Simulation summary

Q: What does r2SCAN give for AuRu(PO4)2 [P-1]?
A: The EFG tensor eigenvalue Vzz for Ru is 14.7 ×10²¹ V/m², the η of the EFG at Ru is 0.86, the absolute value of the nuclear quadrupole coupling constant of ruthenium is 163 MHz, the highest-frequency Ru NQR line is 44.2 MHz, the EFG tensor eigenvalue Vzz for P is -2.50 ×10²¹ V/m² and the η of the EFG at P is 0.60.

Task: estimate the r2SCAN result for YMg2MnH8 [P-3m1].
Answer: EFG tensor eigenvalue Vzz for Y -16.9 ×10²¹ V/m², η of the EFG at Y 0.00, EFG tensor eigenvalue Vzz for Mg 0.46 ×10²¹ V/m², η of the EFG at Mg 0.00, absolute value of the nuclear quadrupole coupling constant of magnesium 2.19 MHz and highest-frequency Mg NQR line 0.658 MHz

Q: What does r2SCAN give for Ca2MgAu2 [C2/m]?
A: The EFG tensor eigenvalue Vzz for Mg is 0.43 ×10²¹ V/m², the η of the EFG at Mg is 0.32, the absolute value of the nuclear quadrupole coupling constant of magnesium is 2.06 MHz and the highest-frequency Mg NQR line is 0.606 MHz.

Q: What does r2SCAN+rVV10 give for NaInBr2 [Fd-3m]?
A: The EFG tensor eigenvalue Vzz for Na is -0.27 ×10²¹ V/m², the η of the EFG at Na is 0.00, the absolute value of the nuclear quadrupole coupling constant of sodium is 0.672 MHz, the highest-frequency Na NQR line is 0.336 MHz, the EFG tensor eigenvalue Vzz for In is 1.11 ×10²¹ V/m² and the η of the EFG at In is 0.00.